Compound, Space group, Method, Remark, Minimum optical phonon frequency ω_min at the Γ point (imaginary modes negative) [cm^-1]
HfTaWN3, Imm2, SevenNet-0 (machine-learned potential), doubtful: it relaxed to a cell whose proportions differ from the given one's by over 8%, -109.1